- reaction Al(CH3)(Cp)* → Al(CH3)* + (Cp)* on Al-terminated NiAl(100): harmonic transition-state theory on optB88-vdW//rev-vdW-DF2 (remark: the same calculation in rev-vdW-DF2 missed its lab check on barriers; an adsorbate's ring lies on the surface, and has nearly left its metal; no saddle, as the path falls straight to the products) log10 of the forward rate constant in s⁻¹ at 200 °C 11.2, log10 of the forward rate constant in s⁻¹ at 300 °C 11.6, log10 of the forward rate constant in s⁻¹ at 400 °C 11.9
- the reaction Rh(CH2CHCHCH2)(Cp)* → Rh(cyclo[CCHCHCHCH])(CH2CHCHCH2)* + H* on Rh(111): harmonic transition-state theory on RPBE//rev-vdW-DF2 (remark: an adsorbate's ring lies on the surface, and has nearly left its metal) log10 of the forward rate constant in s⁻¹ at 200 °C 6.4, log10 of the forward rate constant in s⁻¹ at 300 °C 7.4, log10 of the forward rate constant in s⁻¹ at 400 °C 8.2, 300 °C reverse rate constant per site at unit coverages, log10(k/s⁻¹) 1.9
- dissociation step *W(CO)4 → *W(CO)3 + *CO on the (110) facet of W: harmonic transition-state theory on RPBE//rev-vdW-DF2 (remark: a ligand is bound by another atom than usual) log10 of the forward rate constant in s⁻¹ at 200 °C 7.6, log10 of the forward rate constant in s⁻¹ at 300 °C 8.7, log10 of the forward rate constant in s⁻¹ at 400 °C 9.6
- reaction Al(CH3CH(CH2)CH3)3* + CuI* → Al(CH3CH(CH2)CH3)3I* + Cu* on Al/Cu-terminated θ-CuAl2(101): harmonic transition-state theory on RPBE//rev-vdW-DF2 (remark: only an estimate, as no saddle converged) 200 °C forward rate constant per site at unit coverages, log10(k/s⁻¹) 8.9, 300 °C forward rate constant per site at unit coverages, log10(k/s⁻¹) 9.5, 400 °C forward rate constant per site at unit coverages, log10(k/s⁻¹) 9.9, 300 °C reverse rate constant per site at unit coverages, log10(k/s⁻¹) 10.1
- dissociation of adsorbed HCOOH into adsorbed HCOO and H on Ir(111) at an EtCp precoverage of 1.9 nm⁻², A = 1.61 nm²: harmonic transition-state theory on optB88-vdW//rev-vdW-DF2 (remark: the same calculation in rev-vdW-DF2 missed its lab check on clean surfaces' barriers) log10 of the forward rate constant in s⁻¹ at 200 °C 10.3, log10 of the forward rate constant in s⁻¹ at 300 °C 10.5, log10 of the forward rate constant in s⁻¹ at 400 °C 10.6, 300 °C reverse rate constant per site at unit coverages, log10(k/s⁻¹) 7.5
- surface reaction SiH3N(CH3)2* → SiH2N(CH3)2* + H* over CoSi(100) (Co/Si termination) at an iPr-dad coverage of 0.6 per nm², 1.56 nm² cell, iPr-dad: 1,4-diisopropyl-1,4-diazabutadiene: harmonic transition-state theory on rev-vdW-DF2 (remark: this method missed its lab check on clean surfaces' barriers; it may split as it lands; may be too fast, as any rise to the separated fragments isn't counted) log10 of the forward rate constant in s⁻¹ at 200 °C 12.8, log10 of the forward rate constant in s⁻¹ at 300 °C 12.9, log10 of the forward rate constant in s⁻¹ at 400 °C 13.0
- (CH3)2NNH2* → N(CH3)2* + NH2* on (CH3)3CN-precovered Mo(110) (2.9 (CH3)3CN/nm²), A = 1.75 nm²: harmonic transition-state theory on r²SCAN+rVV10//rev-vdW-DF2 (remark: the same calculation in rev-vdW-DF2 missed its lab check on clean surfaces' barriers; may be too fast, as any rise to the separated fragments isn't counted) log10 of the forward rate constant in s⁻¹ at 200 °C 8.5, log10 of the forward rate constant in s⁻¹ at 300 °C 9.2, log10 of the forward rate constant in s⁻¹ at 400 °C 9.7
- reaction HI* → H* + I* on Al-terminated D023-ZrAl3(110): harmonic transition-state theory on RPBE//rev-vdW-DF2 log10 of the forward rate constant in s⁻¹ at 200 °C 12.2, log10 of the forward rate constant in s⁻¹ at 300 °C 12.2, log10 of the forward rate constant in s⁻¹ at 400 °C 12.2, 300 °C reverse rate constant per site at unit coverages, log10(k/s⁻¹) -2.8, common logarithm of the reaction probability per molecule striking the surface from the gas at 300 °C -2.3
- reaction Ni(CH2CHCH2)(Cp)* → Ni(CH2CHCH2)* + (Cp)* on Si-terminated NiSi2(111) precovered with 5.2 I per nm², A = 1.15 nm²: harmonic transition-state theory on optB88-vdW//rev-vdW-DF2 (remark: the same calculation in rev-vdW-DF2 missed its lab check on clean surfaces' barriers; DFT didn't follow the whole path; may be too fast, as any rise to the separated fragments isn't counted) log10 of the forward rate constant in s⁻¹ at 200 °C 2.9, log10 of the forward rate constant in s⁻¹ at 300 °C 4.7, log10 of the forward rate constant in s⁻¹ at 400 °C 5.9
- *CH3OH → *CH2OH + *H on Ni2Al3(10-11) (Al-terminated): harmonic transition-state theory on r²SCAN+rVV10//rev-vdW-DF2 (remark: the same calculation in rev-vdW-DF2 missed its lab check on barriers) log10 of the forward rate constant in s⁻¹ at 200 °C -1.4, log10 of the forward rate constant in s⁻¹ at 300 °C 0.8, log10 of the forward rate constant in s⁻¹ at 400 °C 2.4, 300 °C reverse rate constant per site at unit coverages, log10(k/s⁻¹) -4.5, common logarithm of the reaction probability per molecule striking the surface from the gas at 300 °C -6.7
- reaction Mo(N(CH3)2)2* → Mo(CH3NCH2)(N(CH3)2)* + H* on Si-terminated Mo5Si3(110): harmonic transition-state theory on rev-vdW-DF2 (remark: this method missed its lab check on barriers) log10 of the forward rate constant in s⁻¹ at 200 °C 7.9, log10 of the forward rate constant in s⁻¹ at 300 °C 8.8, log10 of the forward rate constant in s⁻¹ at 400 °C 9.4, 300 °C reverse rate constant per site at unit coverages, log10(k/s⁻¹) 3.5
- reaction Ru(acac)2(CO)2* + H* → Ru(acac)(CO)2* + Hacac* on Al/Ru-terminated RuAl(110), Hacac: acetylacetone (enol), acac: acetylacetonate: harmonic transition-state theory on r²SCAN+rVV10//rev-vdW-DF2 (remark: the same calculation in rev-vdW-DF2 missed its lab check on barriers; the energy of spin polarization is rev-vdW-DF2's; the saddle is only one stage's, and another may be higher; DFT didn't follow the whole path; the slab's lower magnetic state isn't used) 200 °C forward rate constant per site at unit coverages, log10(k/s⁻¹) -13.9, 300 °C forward rate constant per site at unit coverages, log10(k/s⁻¹) -8.9, 400 °C forward rate constant per site at unit coverages, log10(k/s⁻¹) -5.4, 300 °C reverse rate constant per site at unit coverages, log10(k/s⁻¹) -12.1
- reaction TiCpCl3* → TiCpCl2* + Cl* on Si-terminated C54-TiSi2(111) precovered with 8.8 Si per nm², A = 1.36 nm²: harmonic transition-state theory on optB88-vdW//rev-vdW-DF2 (remark: the same calculation in rev-vdW-DF2 missed its lab check on clean surfaces' barriers; may be too fast, as any rise to the separated fragments isn't counted) log10 of the forward rate constant in s⁻¹ at 200 °C 8.3, log10 of the forward rate constant in s⁻¹ at 300 °C 9.0, log10 of the forward rate constant in s⁻¹ at 400 °C 9.4, common logarithm of the reaction probability per molecule striking the surface from the gas at 300 °C -2.3
- reaction SiH3CH3* → CH3* + SiH3* on Si-terminated IrSi(011) (axes b < a < c) precovered with 2.5 CH2CHCH2 per nm², A = 1.57 nm²: harmonic transition-state theory on RPBE//rev-vdW-DF2 (remark: the reactant is unbound in this method, so this means little) log10 of the forward rate constant in s⁻¹ at 200 °C -16.6, log10 of the forward rate constant in s⁻¹ at 300 °C -11.7, log10 of the forward rate constant in s⁻¹ at 400 °C -8.3
- reaction Co(Me-amd)2* → Co(CH3NC(CH2)NCH3)(Me-amd)* + H* on Si-terminated CoSi2(111) precovered with 5.4 CH3 per nm², 1.49 nm² cell, Me-amd: N,N'-dimethylacetamidinate: harmonic transition-state theory on rev-vdW-DF2 (remark: this method missed its lab check on clean surfaces' barriers; the surface itself rearranges; an adsorbed state may be short-lived; may be too fast, as any rise to the separated fragments isn't counted) log10 of the forward rate constant in s⁻¹ at 200 °C -0.5, log10 of the forward rate constant in s⁻¹ at 300 °C 1.7, log10 of the forward rate constant in s⁻¹ at 400 °C 3.3
- reaction Hf(N(CH3)2)3(Cp)* + H* → Hf(N(CH3)2)2(Cp)* + HN(CH3)2* on Hf/N-terminated HfN(100): harmonic transition-state theory on RPBE//rev-vdW-DF2 (remark: a lower path, on which other bonds change too, may exist; only an estimate, as no saddle converged) 200 °C forward rate constant per site at unit coverages, log10(k/s⁻¹) -7.3, 300 °C forward rate constant per site at unit coverages, log10(k/s⁻¹) -3.4, 400 °C forward rate constant per site at unit coverages, log10(k/s⁻¹) -0.7, 300 °C reverse rate constant per site at unit coverages, log10(k/s⁻¹) -10.5